Crystal  Space group  System  Method  Remark  Surface energy γ [J/m2]
NaInS2  R-3m, rhombohedral  (10-14) surface plane  r2SCAN  -  0.34
Cd3Te2S  Cmc21, orthorhombic  (110) surface plane  r2SCAN+rVV10  -  0.39
Ta5B6  Cmmm, orthorhombic  (131) surface plane  r2SCAN  -  2.95
YSbO4  P-1, triclinic  (010) surface plane  r2SCAN  -  1.43
Sc6Mg3O  R-3m, rhombohedral  (02-21) surface plane  r2SCAN  -  1.04
Ba3TeO4Br2  Amm2, orthorhombic  (001) surface plane  r2SCAN  may be polar  0.49
MnFeGa2  I4/mmm, tetragonal  (111) surface plane  r2SCAN+rVV10  -  1.75
Cs2Rb2O  Pbam, orthorhombic  (121) surface plane  r2SCAN+rVV10  -  0.12
YNb2O6  C2/m, monoclinic  (20-1) surface plane  r2SCAN+rVV10  -  0.99
Cu6MoO8  Pm-3  (111) surface  r2SCAN  -  0.76
Al4SiO8  P-1  (010) surface  r2SCAN+rVV10  may be polar  1.27
Co7Ge  Pmm2, orthorhombic  (100) surface plane  r2SCAN  -  1.90